DFT results

- rhombohedral Ga3In2As4Sb (R3m, rhombohedral): DFT-LDA formation energy -0.2 eV per atom
- cubic SrPdF6 (Fm-3m, cubic): PET-MAD-S 1.6 (machine-learned potential) formation energy -2.5 eV per atom
- cubic KRbNaInF6 (F-43m, cubic): PBEsol+D3(BJ)-ATM formation energy -2.8 eV per atom
- Ni4ZnSb (C2/m): DFT-LDA formation energy -0.1 eV per atom
- trigonal TiSnS3Te (P3m1, trigonal): SCAN+rVV10 formation energy -0.8 eV per atom
- AuInTe2 (I-42m): PET-MAD-S 1.6+D3(BJ) (machine-learned potential) formation energy -0.3 eV per atom
- In5PAs3Sb (R3m): r²SCAN formation energy -0.3 eV per atom
- tetragonal Mg2SeTe (I-42d, tetragonal): PET-OMat-S+D3(BJ) (machine-learned potential) formation energy -1.0 eV per atom